Calculated properties

Compound; Space group; System; Functional; Remark; Result
amorphous oxide of In and Ga in the atomic ratio 1:1; -; "Ga atom (neighbours O at 1.81, 1.83, 1.83 and 1.84 Å; nearest metal Ga at 3.10 Å; 2.43 Å from the defect) at interstitial H (charge +1; as a hydroxyl; nearest metals Ga at 2.4 Å, Ga at 2.5 Å, In at 2.6 Å, In at 2.6 Å and In at 2.7 Å)"; HSE06 ΔSCF on r2SCAN geometries; "not checked against measurements; a learned potential made the glass; without the cell's charged background, about 0.2 eV higher per unit of positive charge"; gallium 2p core-level binding energy minus its mean value in the film without defects 0.23 eV
substitutionally W-doped MgZnO₂ (Pmc21, 12.5% of Mg sites, 2.6×10²¹ cm⁻³); -; ordered alloy, periodic array of neutral dopants, at the undoped r2SCAN lattice, no spin-orbit coupling; LAK on r2SCAN geometries; "not checked against measurements; the host is distorted throughout the cell"; "computed centre of gravity of the lowest majority-spin impurity band in the gap above the valence-band edge 1.80 eV; computed lower band edge of the lowest impurity band in the majority-spin channel inside the gap, above the valence-band top 1.42 eV; computed upper edge of the lowest majority-spin in-gap impurity band above the VBM 1.95 eV; electron filling of the lowest-lying majority-spin impurity band within the bandgap 100 %; share on W of the lowest majority-spin impurity band in the gap 24 %; W-neighbor fraction of the lowest majority-spin IB in the gap 19 %"
F₂ adsorption on GaN(0001) covered by OH on 0.75 and H₂O on 0.25 of the top Ga atoms; -; coverage 0.95 per nm², intact; r2SCAN+rVV10; "the slab has an unscreened polarization field; the surface is metastable, as it has a lower form; at best metastable, as a reacted form is lower in r2SCAN+rVV10"; "total Bader charge summed over the adsorbate atoms, net of nuclear charge -0.33 e; ΔE_vac on adsorption 0.58 eV"
the gas-phase dissociative electron attachment e⁻ + Y(NH2)(NEtMe)2 → Y(NH2)(NEtMe)⁻ + NEtMe; -; -; B2GP-PLYP-D3(BJ)//ωB97X-D3(BJ); not checked against measurements; thermodynamic threshold (T = 0 K) 2.91 eV
AlTi₂N; P6₃/mmc; Cd-for-Al substitution; optB86b-vdW on r2SCAN geometries; not checked against measurements; solution energy of Cd relative to bulk Cd and bulk Al 0.91 eV
polar orthorhombic (Pca21) Hf0.75Zr0.25O2 with Sr on 3.12% of the cation sites and compensating vacancies on 1.56% of the O sites; -; stress-free, one quasi-random Hf23Zr8SrO63 cell, uniform polarization reversal with oxygen crossing the cation planes, through Pbcm; r2SCAN+rVV10; "this method missed its lab check; real films switch at far lower fields"; "E_c (intrinsic, max. path slope, forward) 17.4 MV/cm; backward-switching intrinsic E_c, from the steepest gradient of the energy–polarization path 17.4 MV/cm"
ordered Hf₀.₅Zr₀.₅O₂; Pc; Ti-for-Hf substitution, net spin 1 μB at charge -1 and 2 μB at charge -2; HSE06 + one-dimensional multiphonon theory; such values missed their lab check badly, and real capture can be far faster; "direct nonradiative multiphonon electron capture cross section at T = 300 K, initial charge state -1 3.1e-17 cm²; direct nonradiative multiphonon electron capture cross section at T = 150 K, initial charge state -1 8.8e-18 cm²; direct nonradiative multiphonon electron capture cross section at T = 450 K, initial charge state -1 5.3e-17 cm²; direct multiphonon rate coefficient for electron capture at T = 300 K into the defect with initial charge q = -1 2.7e-10 cm³/s; apparent activation energy for thermally activated electron capture, from σ_n(T) near 300 K, capture at charge -1 0.04 eV"
bond cleavage in HCOOH* to yield CHOH* and O* on Rh(111) with an acetylacetonate adlayer of 1.3 ligands nm⁻²; -; 1.57 nm² cell, acac: acetylacetonate; harmonic transition-state theory on rev-vdW-DF2; "this method missed its lab check on clean surfaces' barriers; the barrier may be too high, as the path starts above the reactants' lowest state; any barrier to entering the layer is left out"; log10 of the reactive sticking probability at 300 °C, assuming no blocking by the layer -6.5
bare NiSi(010), in the setting Pnma, whose b is the shortest axis; -; Cl atom (bonded to Si and Ni of the surface) of reacted NbCl5 (split into Cl3Nb (on Ni and Si), Cl (on Si) and Cl (on Ni and Si)), coverage 0.89 per nm²; r2SCAN ΔSCF on r2SCAN+rVV10 geometries; "its lab check passed, but had no case like this; the thin slab distorts; the surface is metastable, as it has a lower form; other products may be lower"; binding energy of the Cl 2p3/2 photoemission line (zero at the Fermi level, calibrated using one measured line) 198.24 eV
missing nitrogen atom with 2 added hydrogen atoms near the interface of Si₃N₄ with the polar faces of GaN; -; 1.4 Å into the amorphous Si3N4 from interface 2, the N face, (000-1), of GaN against Si3N4; HSE06 hybrid DFT; "one site in one model; shallow levels aren't counted; the passivant doesn't stay bonded at the defect"; "stable charge state q at E_F = E_V (GaN) 3 e; stable charge state at the CBM of GaN 1 e"
amorphous oxide of In and Zn in the atomic ratio 2:1; -; "H atom (neighbours In at 1.95 Å (which has 5 O), In at 2.05 Å (5 O); nearest O at 2.38 and 2.48 Å) at an O vacancy holding one H (charge -1; as H on metal; the missing O was bonded to 4 In; nearest metals In at 2.0 Å, In at 2.2 Å, In at 2.3 Å, In at 2.6 Å and Zn at 3.5 Å)"; r2SCAN meta-GGA; "such values missed their lab check, which had only other elements; a learned potential made the glass; it may ionize in a larger cell; metals trap two of the electrons, and in HSE06 such forms are almost never as stable as charge +1"; "C_Q(²H) 0.040 MHz; η_Q 0.23"
α-quartz silica; -; defect pair of a Si-site vacancy and the H interstitial, net spin 2 μB at charge +1 and 1 μB at charge 0; HSE06 hybrid DFT; "one vibration describes it poorly; such values missed their lab check"; "effective mode energy in charge state +1, one-dimensional +1/0 configuration coordinate 54 meV; Huang–Rhys factor in charge state 0, starting from the geometry of charge state +1 66; effective mode energy in charge state 0, one-dimensional +1/0 configuration coordinate 61 meV; emission FWHM at 0 K for electron capture in charge state +1 0.52 eV"